{"formula": "indium(III) chloride (InCl3)", "sg": "C2/m", "measured": "formation enthalpy -128.4 kcal/mol (298 K)", "xc": "r²SCAN+D3(BJ)", "formation energy [eV atom⁻¹]": -1.43}
{"formula": "PdAuAg", "sg": "C2", "xc": "r²SCAN+SOC", "remark": "doubtful: it includes the strain energy of another functional's geometry", "formation energy [eV atom⁻¹]": -0.12}
{"formula": "MgSn3PbSe5", "sg": "Cm", "xc": "DFT-PBEsol", "formation energy [eV atom⁻¹]": -0.60}
{"formula": "Fe9S8", "sg": "Fm-3m", "xc": "SOGGA", "remark": "doubtful: it includes the strain energy of another functional's geometry", "formation energy [eV atom⁻¹]": -0.49}
{"formula": "BaSrMn2F12", "sg": "R-3m", "xc": "DFT-PBEsol", "formation energy [eV atom⁻¹]": -3.02}
{"formula": "PdNiGeSi", "sg": "Pmc2_1", "xc": "DFT-PBEsol", "formation energy [eV atom⁻¹]": -0.51}
{"formula": "CuZn3Ga", "sg": "Cmcm", "xc": "optPBE-vdW", "remark": "doubtful: it includes the strain energy of another functional's geometry", "formation energy [eV atom⁻¹]": 0.01}
{"formula": "titanium disulfide (TiS2)", "sg": "P6_3mc", "case": "two-dimensional (2D) nanosheet, 1 ML", "xc": "optPBE-vdW", "formation energy [eV atom⁻¹]": -1.40}
{"formula": "LaY5N6", "sg": "C2/m", "xc": "hybrid DFT (HSE06)", "remark": "doubtful: it includes the strain energy of another functional's geometry", "formation energy [eV atom⁻¹]": -1.79}
{"formula": "Mg6TlIn3Ga6", "sg": "C2", "xc": "MACE-MPA-0 (machine-learned potential)", "formation energy [eV atom⁻¹]": -0.07}
{"formula": "Nb4SiBi2", "sg": "I4/mcm", "xc": "hybrid DFT (HSE06)", "remark": "doubtful: it includes the strain energy of another functional's geometry", "formation energy [eV atom⁻¹]": -0.38}
{"formula": "Ge3S2I2", "sg": "C2/m", "xc": "r²SCAN+rVV10", "formation energy [eV atom⁻¹]": -0.37}
{"formula": "WCr", "sg": "Pm-3m", "xc": "DFT (r2SCAN)", "formation energy [eV atom⁻¹]": 0.14}
{"formula": "HfRhSi", "sg": "Pnma", "xc": "hybrid DFT (HSE06)", "remark": "doubtful: it includes the strain energy of another functional's geometry", "formation energy [eV atom⁻¹]": -1.24}
{"formula": "Y3CuAl5", "sg": "P-62m", "xc": "PET-MAD-S 1.6 (machine-learned potential)", "formation energy [eV atom⁻¹]": -0.54}
{"formula": "Mg4CuGa", "sg": "C2/c", "xc": "r²SCAN+SOC", "remark": "doubtful: it includes the strain energy of another functional's geometry", "formation energy [eV atom⁻¹]": -0.09}